Calculated properties

ZnFeGe2O6 in C2/c, No. 15
functional: r²SCAN+U
net magnetic moment: 0.00 μB per atom